DFT results

α-In2Se3-structured Al2Se3 single layer, relaxed from polar initial positions, fourfold metal on the lower side, sixfold on the upper by r²SCAN+rVV10 (remark: not checked against measurements) -> thickness from atomic positions (z_max − z_min) 6.21 Å, out-of-plane offset of the central anion from the metals' mean height, positive upward 0.357 Å, out-of-plane 2D polarisation (positive upwards) -17.25 pC/m, electrostatic potential difference (top vacuum minus bottom vacuum) -1.948 V